First-principles data

crystal & symmetry & case & method & remark & reduction of the lattice thermal conductivity at 300 K [%] & added thermal resistivity at 300 K [m K/kW] \\
\hline
4H-SiC & P63mc & Mg on Si's site, 4H polytype, quasi-cubic (k) Si site, charge -2, no free-carrier scattering, 1e20 defects/cm³, averaged over directions & HSE06 (partly with r²SCAN force constants) + T-matrix and Boltzmann transport & the same calculation in r2SCAN missed its lab check on dopants that give free carriers; the defect's scattering is probably a little low & 32 & 1.0 \\